Calculated properties

With HSE06 on r²SCAN geometries, we obtain for diamond-structure Si (Fd-3m) in which Al replaces 1.56% of the atoms (N_Al = 7.7×10²⁰ cm⁻³) (non-SOC calculation, ordered array of neutral impurities, host at its undoped r2SCAN lattice constants) (remark: this method missed its lab check) an optical effective mass of the undoped host at the same hole concentration in the rigid-band approximation of 0.370 m₀ and a ħω_p (unscreened, undoped host in the RBA, equal hole density) of 1.70 eV. With r²SCAN+rVV10, we obtain for rutile-structured TiO$_{2}$ with 2 yttrium substituted for titanium and 1 missing oxygen atom per 12 formula units (most favorable arrangement found, P1 symmetry, no external stress) (remark: not checked against measurements; the rutile cell can't hold a distortion that may lower it) a ⟨Y–X⟩ bond length of 2.232 Å, a shortest Y–X bond (X = any bonded atom) of 2.187 Å, an effective coordination number (ECoN) of Y of 6, a maximum atomic displacement of Y relative to its ideal position of 0.29 Å, a ⟨Ti–X⟩ bond length of 1.916 Å and a shortest Ti–X bond (X = any bonded atom) of 1.739 Å. With rev-vdW-DF2//r²SCAN+rVV10, we obtain for the reaction Hf(NMe2)4 → C8H23HfN4* + H* (by C-H scission; Hf(NMe2)4 = tetrakis(dimethylamido)hafnium) at a full inhibitor layer of ethanol (bound by EtOH → C2H5O* + ½ H2; 5.4 per nm²) on bare Co(0001) (1.47 nm² cell) (remark: not checked against measurements; the inhibitors move aside, over an unknown barrier) a reaction energy with the products still adsorbed, referenced to the separated reactants of 1.07 eV. Calculations on a single O adatom on Cu(100) with r²SCAN+rVV10 (remark: not checked against measurements) yield an atomic adsorption energy with respect to the isolated atom (negative means binding) of -5.137 eV. Calculations on the gas-phase reaction MoCl5 + cyclo[NHSiH2NHSiH2] → Mo(NHSiH2NHSiH2Cl)Cl4 (second reactant: a molecular model of a silazane ring of two Si; surface modeled: silicon nitride) with r²SCAN-D4//ωB97X-D3(BJ) (remark: not checked against measurements; a structure keeps a stray imaginary mode) yield an activation enthalpy at 298 K relative to the separated reactants on the doublet surface of -49.5 kJ/mol. With TASK, we obtain for trigonal ditantalum nitride (Ta$_{2}$N) (space group P-3m1) (remark: not checked against measurements) a Sharvin conductance per unit area through the (0001) plane of 0.927 ×10¹⁵ S/m², a Sharvin conductance per unit area through the (10-10) plane of 0.709 ×10¹⁵ S/m², a Sharvin conductance per unit area through the (11-20) plane of 0.711 ×10¹⁵ S/m², a Sharvin conductance per unit area through the (10-11) plane of 0.764 ×10¹⁵ S/m² and an orientation-averaged ballistic conductance per unit area of 0.780 ×10¹⁵ S/m². Calculations on a full inhibitor layer of 3-hexyne (bound by hexyne + H* → C6H11*) on a-HfO$_{2}$ slab with 6.7 surface OH per nm² (surface cell area 1.19 nm², 2.5 molecules nm⁻²) with r²SCAN+rVV10 (remark: one patch of a glass that a learned potential made; this layer may not form) yield a top of the occupied states of the slab on the absolute (vacuum) energy scale of -4.74 eV and a slab CBM position on the absolute (vacuum) energy scale of -1.20 eV. Calculations on the reaction O-H* + MoO2Cl2 → O-MoO2Cl* + HCl at a full inhibitor layer of methanethiol (bound by MeSH + OH* → CH3S* + H2O; 4.5 per nm²), less one molecule per cell, on amorphous Al2O3 with 7.2 OH per nm² (1.11 nm² cell, gas at 10 Pa) with transition-state theory on rev-vdW-DF2//r²SCAN+rVV10 (remark: not checked against measurements; an unconfirmed saddle; one patch of a glass that a learned potential made; the separated products may be too high; the slab has a lower form; with estimated vibrations) yield a log10 of the net rate per site in s⁻¹ at 250 °C, ignoring competing reactions of -3.5, a log10 of the net rate per site in s⁻¹ at 400 °C, ignoring competing reactions of -3.2 and a log10 of the net rate per site in s⁻¹ at 550 °C, ignoring competing reactions of -2.9. With HSE06-D3(BJ)//r²SCAN+rVV10, we obtain for the reaction Al* + F* + SiCl4(g) → AlCl* + SiFCl3(g) at a top Al atom (originally bonded to 5 F) on amorphous AlF$_{3}$ model (1.39 nm^2 surface supercell) (remark: not checked against measurements; one site of one small amorphous model) a reaction energy of the ligand's uptake of -0.20 eV. Calculations on regular network Zr-O bond near the interface of a-SiO$_{2}$ with an a-ZrO$_{2}$ overlayer (2.1 Å into the amorphous ZrO2 from interface 1, total charge 0, reaction: Zr-O + H2 → Zr-H + H-O) with r²SCAN+rVV10 (remark: one path at one site in one model; not checked against measurements) yield a relative energy of the initial state (zero: separated neutral site and H$_{2}$ gas molecule) of -0.12 eV, a saddle-point energy relative to the neutral site and H$_{2}$ at infinite separation of 2.11 eV and a final-state energy relative to the isolated neutral site and gas-phase H$_{2}$ of 1.79 eV. Calculations on the reaction 1/2 [RhCl(PF3)2]2(g) + 1/6 B2H6(g) → Rh(s) + 1/3 BCl3(g) + 2 PF3(g) + 1/2 H2(g) with ωB97M(2) with measured sublimation enthalpies (remark: the same calculation in ωB97M-V missed its lab check) yield a ΔH$_{rxn}$(298 K) of 0.61 eV. With r²SCAN+rVV10, we obtain for the Ruddlesden-Popper phase Sr$_{3}$Zr$_{2}$O$_{7}$ ((001) film at 0% biaxial strain, space group Cmc21) (remark: not checked against measurements) an effective coordination number (ECoN) of Zr of 6, a maximum atomic displacement of Zr relative to its ideal position of 0.07 Å and a maximum atomic displacement of O relative to its ideal position of 0.46 Å.